First-principles data

- OH-terminated amorphous HfO2 (6.7 OH nm⁻²), reaction Hf(NMe2)4 → HfC8H24N4(H)* (in which the surface's O-H bond parts, with what it took from the surface in brackets; Hf(NMe2)4 = tetrakis(dimethylamido)hafnium) at a full inhibitor layer of imidazole (bound by imidazole + OH* → C3H3N2* + H2O; 3.3 per nm²), less one molecule per cell,, 1.19 nm² cell: HSE06-D3(BJ)//r2SCAN+rVV10 (remark: not checked against measurements; from a constrained structure, not a true saddle; one patch of a glass that a learned potential made) ETS relative to the separated reactants -1.63 eV
- clean TiN(100) surface, reaction [I]* + Ru(EtCp)2 → EtCp* + [I]Ru(EtCp)* (Ru(EtCp)2 = bis(ethylcyclopentadienyl)ruthenium) at a full inhibitor layer of iodoethane (bound by EtI → C2H5* + I*; 1.7 per nm²), less one molecule per cell,, 1.78 nm² cell: r2SCAN+rVV10 (remark: not checked against measurements) ETS relative to the separated reactants 0.49 eV, reaction barrier from the adsorbed state 2.04 eV, ΔE, separated reactants → adsorbed products -0.23 eV, reaction energy from the separated reactants to the separated products 1.95 eV
- bare Ru(0001), reaction [C5H6O2]H* + CoCp2 → [C5H6O2]Co(C5H5)* + CpH (CoCp2 = bis(cyclopentadienyl)cobalt) at a full inhibitor layer of acetylacetone (enol) (bound by Hacac → C5H7O2* + ½ H2; 2.5 per nm²), 1.57 nm² cell: rev-vdW-DF2//r2SCAN+rVV10 (remark: not checked against measurements) ETS relative to the separated reactants 1.25 eV, reaction barrier from the adsorbed state 2.15 eV, ΔE, separated reactants → adsorbed products 0.26 eV, reaction energy from the separated reactants to the separated products 0.62 eV
- clean W(110), reaction HfI4 → HfI3* + I* at a full inhibitor layer of butanethiol (bound by BuSH → C4H9S* + ½ H2; 6.1 per nm²), less one molecule per cell,, 1.48 nm² cell: optB88-vdW//r2SCAN+rVV10 (remark: not checked against measurements; the inhibitors move aside, over an unknown barrier; the reference layer relaxed to a lower form; the top may be a constrained point on the way into the layer) ETS relative to the separated reactants 1.50 eV, ΔE‡ shift of the TS level by the inhibitor (inhibited − uninhibited, best site on each) 5.97 eV
- clean Cu(111), reaction SiH3(NSi2H6) → SiH3* + NSi2H6* at a full inhibitor layer of butanethiol (bound by BuSH → C4H9S* + ½ H2; 6.1 per nm²), 1.48 nm² cell: optB88-vdW//r2SCAN+rVV10 (remark: not checked against measurements; an inhibitor lifts off the surface, over an unknown barrier; from a constrained structure, not a true saddle; includes a rearrangement of the surface; the inhibitors move aside, over an unknown barrier) ETS relative to the separated reactants 3.13 eV, reaction barrier from the adsorbed state 3.62 eV, ΔE‡ shift of the TS level by the inhibitor (inhibited − uninhibited, best site on each) 2.56 eV